Calculated properties

## As dangling bond (backed by one Al, one Ga and one In) with added SH near the interface of Al2O3 on As-terminated In0.5Ga0.5As(001), at a depth of 1.1 Å in In$_{0.5}$Ga$_{0.5}$As, measured from interface 1 between its upper As-terminated (001) face and Al$_{2}$O$_{3}$
HISS results
remark: one site in one model; the site was built around H, so may be tight; a lower structure may be missing; the passivant doesn't stay bonded at the defect; the defect moves or rebonds away from this site; not checked against measurements
passivation reaction energy (negative if exothermic) exchanging atoms with orthorhombic S8 and H2 molecules (Fermi level at mid-gap of In0.5Ga0.5As): -0.84 eV
passivation energy using H$_{2}$S, liberating 1/2 H$_{2}$, negative when exothermic, with E$_{F}$ at gap centre of In$_{0.5}$Ga$_{0.5}$As: -0.34 eV